DFT results

| Crystal | Symmetry | System | experimental value | Functional | Remark | Surface energy per unit area [J m⁻²] |
|---|---|---|---|---|---|---|
| Th2Ag | I4/mcm | (101) surface, 4.5 Å film | - | GGA-PBEsol | - | 1.3 |
| 3C-gallium monophosphide | - | (1 1 0) slab, film thickness 13.6 Å | surface energy 1.5 J/m² (single crystal, (110) face, indentation bend fracture) | SevenNet-0 (machine-learned potential) | - | 0.7 |
| TaWN2 | #187 | (11-20) slab, film thickness 5.8 Å | - | GGA-PBE | doubtful: it includes the strain energy of another functional's geometry | 2.4 |
| half-Heusler ScNiSb | F-43m | (110) surface, 19.2 Å film | - | SevenNet-l3i5 (machine-learned potential) | - | 1.2 |
| Pd2GeSi | #4 | (1 0 0) slab, film thickness 4.9 Å | - | PET-MAD-S 1.6 (machine-learned potential) | - | 0.7 |
| wurtzite cadmium(II) telluride | #186 | (10-10) slab, film thickness 15.9 Å | - | GGA-PBEsol | - | 0.2 |
| Hf2Al3 | #43 | (1 0 0) slab, film thickness 7.1 Å | - | GGA-PBEsol | - | 2.0 |
| WPtNi | #44 | (1 0 0) slab, film thickness 6.8 Å | - | MACE-MPA-0 (machine-learned potential) | - | 2.6 |
| MgLa2TiO6 | P21/c | (010) surface, 11.1 Å film | - | MACE-MPA-0 (machine-learned potential) | - | 1.0 |
| zinc-blende boron monoarsenide | - | (1 1 0) slab, film thickness 11.8 Å | - | SevenNet-l3i5 (machine-learned potential) | - | 1.0 |
| TiTa3NbC5 | #44 | (0 1 0) slab, film thickness 6.7 Å | - | PET-OMat-S (machine-learned potential) | - | 1.3 |
| MgZn2Te3 | #156 | (11-20) slab, film thickness 8.9 Å | - | r2SCAN+rVV10 | - | 0.4 |
| Ta2W2CN3 | #156 | (11-20) slab, film thickness 5.8 Å | - | PET-OMat-S (machine-learned potential) | - | 2.5 |
| Pb2TeSe | #26 | (1 1 0) slab, film thickness 16.1 Å | - | DFT-LDA | doubtful: it includes the strain energy of another functional's geometry | 0.2 |
| calcium dichloride | #225 | (3 1 1) slab, film thickness 10.0 Å | - | r²SCAN | doubtful: it includes the strain energy of another functional's geometry | 0.3 |
| TiNbRu2 | #225 | (1 1 0) slab, film thickness 6.6 Å | - | r²SCAN | - | 2.3 |